Computed values

With HSE06 hybrid DFT, we obtain for CrMnIrNi [Pmmm] (remark: not the ground state; doubtful: it includes the strain energy of another functional's geometry) an enthalpy of formation of 0.8 eV per atom.
Calculations on tetragonal Ba2PbRuS6 [P4/mmm] (under 3 GPa pressure) with DFT (PBEsol) yield a net magnetization of 0.3 μB per atom.
With r2SCAN+rVV10, we obtain for Cr4AlGa [P4/nmm] (remark: doubtful: the cells may be in different spin or electronic states, so their differences needn't come from the stated change) an average DOS within approximately ±0.4 eV of the Fermi level of 0.714 states/eV per atom.
With r2SCAN meta-GGA, we obtain for NbMo7 [P4/mmm] (at 5 GPa) a lattice parameter a of 4.452 Å, a c of 6.315 Å, a crystallographic density Dx of 10.14 g/cm³, an average nearest-neighbor distance of 2.725 Å, a minimum first-shell distance around Mo of 2.720 Å and a longest Mo bond length in the first coordination shell of 2.738 Å.
Calculations on trigonal AlInO6W [P-31c] (-1.2% biaxial strain parallel to (11-20)) with r2SCAN meta-GGA yield a lattice parameter a of 4.958 Å, a c of 9.083 Å, a crystallographic density Dx of 7.166 g/cm³, an average nearest-neighbor distance of 1.923 Å, a minimum first-shell distance around O of 1.882 Å and a longest O bond length in the first coordination shell of 1.925 Å.
With HSE03, we obtain for monoclinic ReSe10Ta4 [Cm] a theoretical energy band gap of 0.0 eV.
With DFT-LDA, we obtain for orthorhombic Cu2PbSeTe2 [Cmc21] a theoretical energy band gap of 0.0 eV.
Calculations on monoclinic Re3S2Se4Te2W [Pm] with rev-vdW-DF2 yield a theoretical energy band gap of 0.0 eV.